First-principles data

compound & space group & system & method & remark & result \\
\hline
Ge2RuZr2 & P4/mbm & uniaxially strained by +0.5% along [110] & r2SCAN+SOC & - & average volume per atom 17.5 Å3/atom \\
MnFe2SiGe & Pm & - & r2SCAN+rVV10 & doubtful: it includes the strain energy of another functional's geometry & relative energy vs. P2/m ordering -0.588 meV atom⁻¹ \\